DFT results

Q: What does r2SCAN on HSE06 geometries give for Fe substituting for Si in α-quartz silica (P3221) (charge 0, spin 2, about C2 symmetry, nucleus: O with 1 Si at 1.62 Å and 1 Fe at 1.74 Å, 1.74 Å from the atom with the most spin, mean of 2 alike) (remark: in a test radical the isotropic part was over 25% off the all-electron value)?
A: The isotropic ¹⁷O hyperfine constant A_iso is -20.3 MHz and the ¹⁷O anisotropic hfi parameter (A∥ − a)/2 is 4.34 MHz.